formula & space group & theory & calculated band gap [eV] \\
\hline
Al₇Pd₅ & I4mm, tetragonal & HSE03 & 0.00 \\